Calculated properties

crystal	space group	case	lab value	theory	remark	result
ordered W<sub>0.5</sub>Mo<sub>0.5</sub>Pt	I4/mmm, no. 139	-	-	vdW-DF-cx	-	mean density of states in a window of roughly ±0.2 eV centred on E<sub>F</sub> 0.776 states/eV per atom; Fermi-surface average of v<sub>F</sub> 3.930 10⁵ m/s
Cs<sub>2</sub>Sr<sub>2</sub>AsBi	P4mm, no. 99	-	-	r2SCAN	-	direction-averaged optical dielectric constant 5.781; long-wavelength refractive index n<sub>∞</sub> averaged over polarisation directions 2.404
AlRh<sub>2</sub>Mn	Fm-3m, no. 225	-	a = 6.022 Å (L2_1 Heusler)	r2SCAN	-	length of lattice vector a 6.009 Å; mass per unit volume 8.809 g/cm^3; average nearest-neighbor distance 2.602 Å
cubic boron arsenide	-	-0.8% uniaxial deformation along [110]	-	PBEsol	-	lowest optical phonon frequency at Γ (imaginary shown as negative) 691.2 1/cm
RuPdGaAl	F-43m	-	-	OFR2	-	volume per atom 13.6 Å3/atom
Be<sub>2</sub>RbF<sub>5</sub>	C2, no. 5	-	-	r2SCAN	without LO-TO splitting	highest optical phonon frequency at Γ 970 1/cm
NiZnGe	Pmmm	-	-	LDA	-	volume per atom 14.2 Å3/atom
RhPdZnAl	P4mm	-	-	r2SCAN	-	mean density of states in a window of roughly ±0.2 eV centred on E<sub>F</sub> 0.291 states/eV per atom; Fermi-surface average of v<sub>F</sub> 6.249 10⁵ m/s
zinc blende ZnSe	F-43m, no. 216	+1% strain along [110], no Poisson relaxation	unstrained ZnSe (F-43m): band gap = 2.7 eV (bulk)	HSE06	-	calculated energy band gap 2.37 eV
AlGa<sub>2</sub>Y<sub>2</sub>As<sub>5</sub>	R3m, no. 160	-	-	HSE06	without LO-TO splitting	highest optical phonon frequency at Γ 360 1/cm
ZrTi<sub>2</sub>S<sub>5</sub>Se	P3m1, no. 156	-	-	SCAN+rVV10	-	ΔH<sub>f</sub> -1.59 eV atom⁻¹
SbRuF<sub>6</sub>	R-3, no. 148	-	-	r2SCAN	-	maximum atom-resolved spin moment 0.738 μ_B
ordered PbS<sub>0.25</sub>Se<sub>0.25</sub>Te<sub>0.5</sub>	R3m, no. 160	under an applied pressure of 3 GPa	-	revTPSS	-	calculated E<sub>g</sub> (direct) 0.474 eV
PbSnMo<sub>2</sub>O<sub>8</sub>	P2<sub>1</sub>, no. 4	-	-	r2SCAN	-	volume per atom 16.5 Å3/atom
Ni<sub>2</sub>Cr	Cmcm, no. 63	-	-	RPA@r²SCAN	-	ΔH<sub>f</sub> -0.01 eV atom⁻¹
ordered LiMg<sub>0.5</sub>Zn<sub>0.5</sub>H<sub>3</sub>	R3, no. 146	under an applied pressure of 12 GPa	-	HSE06	-	calculated energy band gap 4.22 eV
InGeP	Cm, no. 8	-	-	PBEsol	-	volume per atom 19.8 Å3/atom
Ga<sub>2</sub>Ta<sub>3</sub>HfN<sub>2</sub>	P3m1, no. 156	-	-	PBEsol	-	lowest optical phonon frequency at Γ (imaginary shown as negative) 60.92 1/cm
PbAuCsTe<sub>2</sub>	Cmme, no. 67	-	-	r2SCAN	-	volume per atom 40.9 Å3/atom
ordered KNa<sub>0.5</sub>Li<sub>0.5</sub>S<sub>0.5</sub>Se<sub>0.5</sub>	Pmm2, no. 25	biaxially strained by +1% in the (100) plane, cell otherwise fixed	-	PET-MAD-S 1.6+D3(BJ) (machine-learned potential)	-	total energy per atom referenced to zero strain 0.980 meV per atom; average of the two in-plane principal stresses (tension taken as positive) 0.627 GPa
ordered Mg<sub>0.25</sub>Cd<sub>0.75</sub>S	P3m1, no. 156	-	-	PBEsol+D3(BJ)	-	volume per atom 23.8 Å3/atom
AuMgCuZn	F-43m	on the lattice of AuAgCuZn	-	SCAN+rVV10	-	mean density of states in a window of roughly ±0.2 eV centred on E<sub>F</sub> 0.251 states/eV per atom; Fermi-surface average of v<sub>F</sub> 12.97 10⁵ m/s
RbNa2YCl6	R3	-	-	PBEsol	-	calculated E<sub>g</sub> (direct) 5.286 eV
monoclinic nitrogen dioxide	-	-	-	rVV10	-	lowest optical phonon frequency at Γ (imaginary shown as negative) 44.69 1/cm